DFT results

(101)-oriented alpha-cristobalite SiO2 with 4.9 Q3 Si-OH surface sites per nm², band of the rock of CH2 bonded to C and N (mixed with the rock of CH3 bonded to C; rock of CH3 bonded to N; the higher in wavenumber of 2 such; one mode per cell) at the reacting site after the step O-H* + Hf(NEtMe)4 → O-Hf(NEtMe)3* + HNEtMe, 1.6 nm² supercell by rev-vdW-DF2 (remark: not checked against measurements; the product may have lower forms) → absolute IR intensity A per cell (E-field perpendicular to the surface) 0.5 km/mol
β-Si3N4(0001) with 6.0 NH2/nm² and 6.0 NH/nm², band of the symmetric N-C stretch of CH3 bonded to N (mixed with the rock of CH3 bonded to N; 3 modes per cell) at the reacting site after the step N-H* + Hf(NMe2)4 → N-Hf(NMe2)3* + HNMe2, 1.5 nm² supercell by rev-vdW-DF2 (remark: not checked against measurements; the product may have lower forms) → absolute IR intensity A per cell (E-field perpendicular to the surface) 7.5 km/mol